amorphous InGaZnO4 with a low mass density of 4.75 g cm⁻³, Zn atom (bonded to 4 O at 1.90 to 2.07 Å), no defects, quench #6 by LAK on r2SCAN geometries (remark: such values missed their lab check; a learned potential made the glass) => quadrupole coupling C_Q of ⁶⁷Zn 23.4 MHz
non-crystalline In-Zn oxide of metal composition In:Zn = 1:3, Zn atom (bonded to 5 O; 3.21 Å from the defect) at an O vacancy holding two H (charge 0; as two H on metals; the missing O was bonded to 1 In and 3 Zn; nearest metals Zn at 1.9 Å, Zn at 2.1 Å, Zn at 2.2 Å, In at 2.3 Å and Zn at 3.0 Å) by HSE06 on r2SCAN geometries (remark: such values missed their lab check; a learned potential made the glass) => quadrupole coupling C_Q of ⁶⁷Zn 21.1 MHz
amorphous phase of In-Ga-Zn-O with 1:1:4 cation stoichiometry, Zn atom (bonded to 4 O; 3.84 Å from the defect) at an O vacancy (charge +2; the missing O was bonded to 1 In and 3 Zn; nearest metals In at 2.0 Å, Zn at 2.4 Å, Zn at 2.4 Å, Zn at 2.5 Å and Zn at 3.1 Å) by HSE06 on r2SCAN geometries (remark: such values missed their lab check; a learned potential made the glass) => quadrupole coupling C_Q of ⁶⁷Zn 16.7 MHz
amorphous In-Zn oxide (In:Zn = 1:5), Zn atom (bonded to 4 O; 2.70 Å from the defect) at interstitial H (charge +1; as a hydroxyl; nearest metals Zn at 2.5 Å, Zn at 2.5 Å, Zn at 2.6 Å, Zn at 2.7 Å and Zn at 2.8 Å) by HSE06 on r2SCAN geometries (remark: such values missed their lab check; a learned potential made the glass; includes a lasting rearrangement of the glass) => quadrupole coupling C_Q of ⁶⁷Zn 31.7 MHz
amorphous phase of In-Ga-Zn-O with 1:3:6 cation stoichiometry, Zn atom (bonded to 4 O; 3.86 Å from the defect) at an O vacancy (charge +2; the missing O was bonded to 4 Zn; nearest metals Zn at 2.2 Å, Zn at 2.3 Å, Zn at 2.5 Å, Zn at 2.6 Å and Zn at 2.7 Å) by LAK on r2SCAN geometries (remark: such values missed their lab check; a learned potential made the glass) => quadrupole coupling C_Q of ⁶⁷Zn 26.7 MHz
amorphous phase of In-Ga-Zn-O with 1:1:2 cation stoichiometry, Zn atom (neighbours O at 1.95, 1.98 and 2.07 Å; H at 1.58 Å; nearest metal Zn at 2.81 Å; 1.58 Å from the defect) at an O vacancy holding one H (charge -1; as H on metal; the missing O was bonded to 1 In and 2 Zn; nearest metals Zn at 1.6 Å, Zn at 1.9 Å, In at 2.0 Å, Zn at 3.0 Å and Zn at 3.1 Å) by HSE06 on r2SCAN geometries (remark: such values missed their lab check; a learned potential made the glass; it may ionize in a larger cell; metals trap two of the electrons, and in HSE06 such forms are almost never as stable as charge +1) => quadrupole coupling C_Q of ⁶⁷Zn -25.2 MHz, field-gradient asymmetry η 0.63
amorphous Ga-Zn oxide (Ga:Zn = 1:1), Zn atom (bonded to 4 O; 3.82 Å from the defect) at interstitial H (charge +1; as a hydroxyl; nearest metals Ga at 2.4 Å, Ga at 2.4 Å, Ga at 2.9 Å, Ga at 3.1 Å and Ga at 3.7 Å) by r²SCAN (remark: such values missed their lab check; a learned potential made the glass) => quadrupole coupling C_Q of ⁶⁷Zn -13.3 MHz, field-gradient asymmetry η 0.34
amorphous phase of In-Ga-Zn-O with 2:1:1 cation stoichiometry, Zn atom (bonded to 3 O; to 4 O without the defect; 1.54 Å from the defect) at an O vacancy (charge 0; the missing O was bonded to 2 Ga and 1 Zn; nearest metals Zn at 1.5 Å, Ga at 1.6 Å, Ga at 2.3 Å, Ga at 2.5 Å and Ga at 3.4 Å) by LAK on r2SCAN geometries (remark: such values missed their lab check; a learned potential made the glass) => quadrupole coupling C_Q of ⁶⁷Zn -8.2 MHz
non-crystalline Ga-Zn oxide of metal composition Ga:Zn = 1:2, Zn atom (bonded to 4 O at 1.92 to 2.04 Å), no defects, quench #2 by LAK on r2SCAN geometries (remark: such values missed their lab check; a learned potential made the glass) => quadrupole coupling C_Q of ⁶⁷Zn 19.3 MHz
amorphous phase of In-Ga-Zn-O with 1:3:2 cation stoichiometry, Zn atom (bonded to 4 O; 3.76 Å from the defect) at an O vacancy holding two H (charge +2; as one H on metal and a hydroxyl; the missing O was bonded to 2 Ga and 1 Zn; nearest metals Ga at 1.7 Å, Zn at 1.9 Å, Ga at 2.5 Å, Ga at 3.1 Å and In at 3.5 Å) by LAK on r2SCAN geometries (remark: such values missed their lab check; a learned potential made the glass) => quadrupole coupling C_Q of ⁶⁷Zn 24.1 MHz